Simulation summary

| compound | space group | system | method | remark | result |
|---|---|---|---|---|---|
| rocksalt InSb | - | - | PW91 | - | density of states within about 0.2 eV of the Fermi level 0.670 states/eV per atom; mean Fermi velocity 9.571 10⁵ m/s |
| orthorhombic Cs$_{4}$Si$_{3}$S$_{3}$ | #42 | - | DFT-r2SCAN | - | density of states within about 0.2 eV of the Fermi level 0.255 states/eV per atom |
| orthorhombic AlGaNAs | #25 | - | AM05 | - | density of states within about 0.2 eV of the Fermi level 0.165 states/eV per atom; mean Fermi velocity 4.701 10⁵ m/s |
| cubic GaMnPt$_{2}$ | #225 | at the lattice parameters of Ni$_{2}$MnGa | DFT-r2SCAN | - | density of states within about 0.2 eV of the Fermi level 0.423 states/eV per atom; mean Fermi velocity 6.918 10⁵ m/s; spin polarisation near the Fermi level -21.67 %; largest spin moment on one atom 3.702 μB |
| gamma′-AlCu$_{3}$ | - | -3% equibiaxial strain in (001), other strain components zero | DFT-r2SCAN | - | density of states within about 0.2 eV of the Fermi level 0.279 states/eV per atom; mean in-plane stress, positive in tension -12.15 GPa |
| MgCuBiBr | P4/mmm | - | DFT-PBE | - | density of states within about 0.2 eV of the Fermi level 0.559 states/eV per atom; mean Fermi velocity 4.758 10⁵ m/s |
| Ga2Al2N2AsP | P2 | - | AM05 | doubtful | density of states within about 0.2 eV of the Fermi level 0.096 states/eV per atom |
| rhombohedral InAgTe$_{2}$ | #160 | - | DFT-PBE | - | density of states within about 0.2 eV of the Fermi level 0.195 states/eV per atom |
| orthorhombic SnInAg$_{5}$Sb | #25 | - | DFT (LDA) | - | density of states within about 0.2 eV of the Fermi level 0.305 states/eV per atom |
| orthorhombic NbTiZr$_{2}$C$_{2}$Si$_{2}$ | #25 | +1.6% isotropic strain within the (010) plane | DFT-PBE | - | density of states within about 0.2 eV of the Fermi level 0.562 states/eV per atom |
| trigonal Ge$_{2}$AsScO$_{5}$ | #156 | at the lattice parameters of Ge$_{2}$SbScO$_{5}$ | SCAN | - | density of states within about 0.2 eV of the Fermi level 0.272 states/eV per atom |
| hexagonal TaSSe | #187 | - | PBE+D3(BJ) | - | density of states within about 0.2 eV of the Fermi level 0.785 states/eV per atom |
| trigonal SnAuAg$_{2}$ | #156 | - | DFT (LDA) | doubtful | density of states within about 0.2 eV of the Fermi level 0.284 states/eV per atom; mean Fermi velocity 11.89 10⁵ m/s |
| tetragonal BaGeO$_{2}$S | #123 | - | PBE+D3 | doubtful | density of states within about 0.2 eV of the Fermi level 0.306 states/eV per atom |
| orthorhombic GaCr$_{3}$B$_{4}$ | #47 | +2.4% isotropic strain within the (001) plane | DFT (LDA) | - | density of states within about 0.2 eV of the Fermi level 0.590 states/eV per atom |
| orthorhombic AlGaNSb | #25 | - | DFT (LDA) | - | density of states within about 0.2 eV of the Fermi level 0.314 states/eV per atom; mean Fermi velocity 7.584 10⁵ m/s |
| cubic Pd$_{2}$TiLi | #225 | - | DFT-PBE | - | density of states within about 0.2 eV of the Fermi level 0.851 states/eV per atom; mean Fermi velocity 3.787 10⁵ m/s |
| tetragonal GaAuFe$_{2}$ | #123 | at the lattice parameters of Re$_{2}$AuGa | vdW-DF-cx | - | density of states within about 0.2 eV of the Fermi level 1.111 states/eV per atom; mean Fermi velocity 2.514 10⁵ m/s; spin polarisation near the Fermi level -66.67 %; largest spin moment on one atom 2.492 μB |
| ZrHfCN | Cm | +2% biaxial strain in the (010) plane | LAK | - | density of states within about 0.2 eV of the Fermi level 0.234 states/eV per atom |
| tetragonal Ni$_{2}$Pt | #139 | -1.6% uniaxial deformation along [110] | DFT-PBE | - | density of states within about 0.2 eV of the Fermi level 1.583 states/eV per atom; mean Fermi velocity 2.847 10⁵ m/s; spin polarisation near the Fermi level -70.83 %; largest spin moment on one atom 0.708 μB; energy relative to the unstrained cell 1.825 meV/atom; uniaxial stress, positive in tension -2.730 GPa |
| TaS$_{2}$ | - | freestanding sheet | DFT-PBE | - | density of states within about 0.2 eV of the Fermi level 0.762 states/eV per atom |
| PdNi2ZnSb4 | P2/m | - | DFT-PBE | - | density of states within about 0.2 eV of the Fermi level 0.402 states/eV per atom |
| hexagonal ReSnSe$_{4}$ | #187 | - | r2SCAN+rVV10 | - | density of states within about 0.2 eV of the Fermi level 0.454 states/eV per atom |
| C54-TiSi$_{2}$ | - | at p = 8 GPa | RPBE | - | density of states within about 0.2 eV of the Fermi level 0.351 states/eV per atom |
| orthorhombic NiPtGeSi | #31 | -1.6% uniaxial deformation along [001] | DFT-PBE | - | density of states within about 0.2 eV of the Fermi level 0.263 states/eV per atom |
| Ge2Ga2Te5 | P-3m1 | +2.4% biaxial strain in the (0001) plane, other dimensions held | DFT (LDA) | doubtful | density of states within about 0.2 eV of the Fermi level 0.357 states/eV per atom; energy relative to the unstrained cell 10.10 meV/atom |
| orthorhombic TiGeSi | #43 | - | DFT-PBEsol | - | density of states within about 0.2 eV of the Fermi level 0.364 states/eV per atom |
| tetragonal ordered Hf$_{0.5}$Ti$_{0.5}$N | #123 | +2% equibiaxial strain in (001), other strain components zero | PW91 | - | density of states within about 0.2 eV of the Fermi level 0.426 states/eV per atom; mean Fermi velocity 7.127 10⁵ m/s |
| ZnInAl | P4mm | - | DFT-r2SCAN | - | density of states within about 0.2 eV of the Fermi level 0.335 states/eV per atom |
| BiSbAs2Cl2 | P-6m2 | - | r2SCAN+rVV10 | - | density of states within about 0.2 eV of the Fermi level 0.481 states/eV per atom |
| orthorhombic Ti$_{3}$NbSi$_{4}$ | #47 | - | DFT (LDA) | - | density of states within about 0.2 eV of the Fermi level 0.621 states/eV per atom |
| W$_{3}$NbS$_{8}$ | - | freestanding sheet, ε = +2.4% along the shortest lattice translation, zero transverse strain | DFT-PBEsol | - | density of states within about 0.2 eV of the Fermi level 0.278 states/eV per atom; energy relative to the unstrained cell 6.643 meV/atom; uniaxial stress, positive in tension 3.101 N/m |